Simulation summary

compound	case	functional	length of the new Ni-H bond in the product [Å]
α-cristobalite SiO2(101) terminated by 4.9 non-geminal single silanol groups per nm²	reaction O-Ni(acac)* + H2 → O-NiH* + Hacac (co-reactant's ligand exchange; following O-H* + Ni(acac)2 → O-Ni(acac)* + Hacac; the grafted Ni is bonded to one O and one OH of the surface), 1.63 nm² slab cell	r2SCAN+rVV10	1.51